Calculated properties

monoclinic Ge1 Hg1 Mg1 Se4 (C2) by DFT-PBE → mean distance from Mg to its 4 nearest neighbours 2.614 Å
GeSi3 (R3m), Ga substituting for Ge (site 2 of 4), 1 in 12 by GFN1-xTB (tight binding) → calculated widest gap near the Fermi level 0.201 eV, calculated gap between filled and empty levels 0.000 eV
rhombohedral Ge3 N8 Si3 (R-3m) by DFT (LDA) → calculated widest gap near the Fermi level 2.526 eV, calculated gap between filled and empty levels 2.526 eV
BC8 Si, neutral V_{Si}, 32-site supercell, all Δμ = 0 relative to the elemental phases by PET-OMat-S (machine-learned potential) → formation energy 2.00 eV [experiment: Si (Fd-3m): vacancy formation energy = 3.6 eV (error 0.2 eV)]